DFT-PBE run on mercury zinc sulfide HgZnS2 (space group P3m1, No. 156) finished: minimum optical phonon frequency ω_min at the Γ point (imaginary modes negative) = 38.57 1/cm
DFT-PBE run on TaIr2Ag intermetallic (space group Fm-3m, No. 225) finished: crystallographic density D_x = 17.50 g cm⁻³, mean nearest-neighbor separation = 2.748 Å, lattice constant a = 6.345 Å, average Ir-site bond length (8 nearest neighbors) = 2.748 Å
HSE06@PBE run on SnGe2Si3N8 (space group C2/m, No. 12), +3.6% uniaxial strain parallel to [100] finished: calculated band gap = 2.2 eV
rev-vdW-DF2 run on MoTiS2Se2 (space group P3m1, No. 156) finished: crystallographic density D_x = 5.188 g cm⁻³, mean nearest-neighbor separation = 2.461 Å, lattice constant a = 3.341 Å, c lattice constant = 12.12 Å, average Mo-site bond length (6 nearest neighbors) = 2.504 Å
DFT-PBEsol run on scandium indium gallium oxide ScInGa2O6 (space group R3, No. 146), (0001) in-plane biaxial strain of +0.75% (remark: doubtful) finished: m_h* (harmonic average over directions) = 2.790 m0
EAM (force field) run on D022 titanium trialuminide, (001) in-plane biaxial strain of +3% (remark: doubtful: it relaxed to a cell whose proportions differ from the given one's by over 8%) finished: ΔE vs. the undeformed cell = 12.05 meV per atom, avg. in-plane stress (+ = tension) = 3.502 GPa
DFT-PBEsol run on titanium cadmium aluminum carbide Ti4CdAlC2 (space group P-6m2, No. 187), (10-10) in-plane biaxial strain of -0.8% finished: V/N = 14 Å³/atom
PBE+D3(BJ) run on Ga2TeSe (space group R3m, No. 160), (0001) in-plane biaxial strain of -2% finished: lattice constant a = 3.859 Å, c lattice constant = 24.61 Å, crystallographic density D_x = 5.429 g cm⁻³, mean nearest-neighbor separation = 2.500 Å, distance from tellurium to the closest atom in its first coordination shell = 2.619 Å, first-shell Te bond distance (max.) = 2.619 Å